Simulation summary

Task: estimate the r2SCAN meta-GGA result for orthorhombic CaPtCd (Pnma) (r2SCAN structure, axes b < a < c).
Answer: resistivity–mean free path product for transport along a, constant-λ approximation 19.5 ×10⁻¹⁶ Ω m², resistivity–mean free path product for transport along b, constant-λ approximation 17.1 ×10⁻¹⁶ Ω m², product of bulk resistivity and electron mean free path for current along c, with constant mean free path 16.4 ×10⁻¹⁶ Ω m² and resistivity scaling figure of merit ρλ (constant-λ approximation, from orientation-averaged σ) 17.6 ×10⁻¹⁶ Ω m²

Task: estimate the ωB97M-V/SMD//B3LYP-D4 result for Si(CH3)(NH2)2–NHSiH3 + H3O⁺(aq) (Si–N acid hydrolysis, SiCN cluster model) (3 further explicit waters, etchant at 1 mol/L, associative path) (remark: this method missed its lab check; probably overstates the barrier, as another protonated group would leave first; ωB97M-V's Si-N barriers are far below those from measured etch rates).
Answer: Gibbs energy of activation at 25 °C taken as the largest increase from the reactants or any preceding minimum on or off the reaction path 72.8 kJ mol⁻¹ and log10(k_Eyring/s⁻¹) per bond at 25 °C with 1 mol/L etchant 0.0

Q: What does r²SCAN ΔSCF give for O on N's site next to O on N's site in BN (F-43m) (charge 0, atom: O with 3 B at 1.53 to 1.54 Å, part of the defect) (remark: such values missed their lab check)?
A: The O 1s core-level binding energy shift relative to substitutional O on the N site in charge state +1 is -1.64 eV, the initial-state contribution to the O 1s core-level shift relative to substitutional O on the N site in charge state +1 is -2.12 eV and the O 1s XPS shift due to final-state effects (referenced to oxygen substituting for nitrogen in the +1 charge state) is 0.48 eV.

Task: estimate the RPBE//r²SCAN+rVV10 result for the reaction Si2H6(g) → SiH3* + SiH3* (dissociative adsorption) at the two atoms of one dimer (bare Si and bare Si) on otherwise Cl-covered Si(001)-2×1 (2.36 nm² cell) (remark: not checked against measurements).
Answer: precursor-state adsorption energy before reaction (negative = bound) 0.03 eV and reaction energy with the separated reactants as the zero of energy, to the product -1.54 eV

Q: What does B2GP-PLYP-D3(BJ)//ωB97X-D3(BJ) give for the gas-phase dissociation SiEtCl → SiEt + Cl (remark: not checked against measurements)?
A: The bond dissociation energy D_0 is 4.48 eV.

Q: What does rev-vdW-DF2 give for the decomposition of surface-bound CH3C(CH3)OH to surface-bound CH3C(CH2)OH and hydrogen adatom on Rh(111) (remark: not checked against measurements)?
A: The energy change of the surface reaction, each species adsorbed on its own is -0.25 eV.

Q: What does LDA on r²SCAN+rVV10 geometries give for a shorted capacitor of wurtzite AlN (0001) between Ru(0001) electrodes (10 cation planes thick, hcp Ru strained to fit the film, abrupt single-domain model) (remark: the same calculation in r2SCAN+rVV10 missed its lab check; sensitive to the k-mesh; includes any change in the interface's bonding)?
A: The ferroelectric modulation of the electron barrier height (polarisation away from minus towards the electrode) is -0.18 eV.

Q: What does r²SCAN-D4/SMD//B3LYP-D4 give for the aqueous cleavage of the Ga-O bond of [Ga(H2O)5-OH2]³⁺ by water (3 further explicit waters, in pure water, water exchange) (remark: this method missed its lab check; continuum solvation is poor at so high a charge; ωB97M-V's barriers on metals are below measured ones)?
A: The Δ‡G at 25 °C (greatest increase from the reactants or any preceding local minimum) is 49.8 kJ mol⁻¹ and the log10 of the reaction rate per bond in 1/s from the Eyring equation for pure water at 25 °C is 4.1.

Q: What does transition-state theory on r²SCAN+rVV10 give for a single Rh adatom on bare CoSi2(111), ending in a Si-Co-Si trilayer (remark: this method missed its lab check on barriers)?
A: The per-path rate constant for hopping in the lowest-barrier direction at 25 °C is 4.8e-21 s⁻¹, the per-path rate constant for hopping in the lowest-barrier direction at 100 °C is 2.2e-14 s⁻¹, the per-path rate constant for hopping in the lowest-barrier direction at 250 °C is 8.7e-07 s⁻¹ and the per-path rate constant for hopping in the lowest-barrier direction at 400 °C is 0.014 s⁻¹.

Task: estimate the r2SCAN meta-GGA result for a Zn atom (bonded to 4 O; 3.34 Å from the defect) at interstitial H (charge -1; as H on metal; nearest metals Ga at 1.6 Å, Zn at 2.0 Å, Zn at 2.1 Å, Zn at 3.2 Å and Zn at 3.3 Å) in In-Ga-Zn oxide (amorphous, 1:3:6 metal atomic ratio) (remark: not checked against measurements; a learned potential made the glass; usually not the lowest form at this charge; without the cell's charged background, about 0.2 eV higher per unit of positive charge; with the core hole its sign may differ).
Answer: initial-state contribution to the Zn 1s binding energy shift from the average over Zn atoms in the defect-free film -0.50 eV and initial-state Zn 1s core-level shift (CLS) from the same atom's binding energy in the pristine structure -0.55 eV

Q: What does PBEsol on r²SCAN geometries give for Ta-site Al in amorphous Ni50Ta50 (mean over sites) (remark: not checked against measurements; a learned potential made the glass; only 2 sites gave a value)?
A: The substitution energy relative to bulk Al and bulk Ta is -0.79 eV.

Q: What does r²SCAN ΔSCF on HSE06 geometries give for a Zn atom (bonded to 5 O at 2.03 to 2.30 Å; 7.1 Å into the amorphous InGaZnO4 from the interface) in a stack of amorphous Al2O3 on amorphous InGaZnO4 (remark: atoms' shifts narrowly missed their lab check; one small model of the interface)?
A: The Zn 2p binding energy shift relative to the average inside the amorphous InGaZnO4 is 0.33 eV.